DFT results

- tetragonal Mg2Pd5ZnB2 [No. 127]: DFT-r2SCAN reflectivity (450 nm) 50 %, reflectivity (550 nm) 51 %, reflectivity (633 nm) 64 %, reflectivity (650 nm) 67 %